crystal & space group & functional & remark & result \\
\hline
orthorhombic O₄SnZn₂ & Imma & r2SCANh & - & computed bandgap energy 1.44 eV \\
RbCu2VS4 & Ama2 & MACE-MPA-0 (machine-learned potential) & - & softest optical mode frequency at q = 0 (negative if unstable) 38.76 1/cm \\
tetragonal Al₃Co₂Mo & P4/mmm & LDA & - & cell volume per atom 12.2 Å³ per atom \\
monoclinic Ba₂F₈Sn & C2/m & MS1 & doubtful & m_h* (harmonic average over directions) 2.859 m0 \\